We ran PET-MAD-S 1.6 (machine-learned potential) on Fr₂MgSe₂ in Ibam, No. 72 and found that its formation energy per atom is -1.38 eV/atom.
When Oᵢ× in Cu₃MnTe₄ in P4̄3m, No. 215 (cell size N_atoms = 32) is calculated with PBEsol, the N(E) within ~0.4 eV of EF is 0.528 states/eV per atom, the spin polarization near EF is 22.26 %, the net μ_spin per cell is 10.16 μ_B and the maximum spin magnetic moment on a single atom is 3.208 μ_B.
We ran HSEsol on N_{B} in B₂Fe₃Zr in P6/mmm, No. 191 (1/12 substitution) and found that its N(E) within ~0.4 eV of EF is 0.441 states/eV per atom, its spin polarization near EF is -1.36 %, its net μ_spin per cell is 44.13 μ_B and its maximum spin magnetic moment on a single atom is 2.631 μ_B.
When Ni3Ga7 in Im-3m is calculated with r2SCAN+rVV10, the N(E) within ~0.4 eV of EF is 0.243 states/eV per atom.
When a HNaSb₂Sr₃(100) slab in Immm, No. 71 (7.1 Å thick) is calculated with PBEsol, the work function φ is 3.31 eV.
We ran LDA on Ge_{Cu}× (4-fold site) in Cu₃Ga₄GeLa₂ in P4̄m2, No. 115 (cell size N_atoms = 40) and found that its N(E) within ~0.4 eV of EF is 0.364 states/eV per atom.
We ran LDA on V_{Al}× (14-fold site) in Al₃NiRh₂ in P4/mmm, No. 123 (24-atom simulation cell, with respect to the elemental phases) (remark: doubtful: it includes the strain energy of another functional's geometry) and found that its formation enthalpy is 2.83 eV.
We ran PBEsol on the (10-11) surface of Pd2Ni2Zn3 in R-3m (3.5 Å film) and found that its work function φ is 4.38 eV.